1. diamond cubic silicon, Zn_{Si}–C_{i} pair, charge -1, spin 1/2, about C2v symmetry, nucleus: Si with 1 C at 1.80 Å and 3 Si at 2.33 to 2.46 Å, 1.8 Å from the atom with the most spin, mean of 2 alike: HSE06 (remark: a lower, rearranged state exists) site spin magnetisation (Voronoi-cell integration) 0.010 electrons, l = 0 projected spin population in the atom's PAW sphere -0.004 electrons, spin-up minus spin-down p occupation in the atom's PAW sphere -0.013 electrons, d-projected spin magnetization within the atom's PAW sphere 0.013 electrons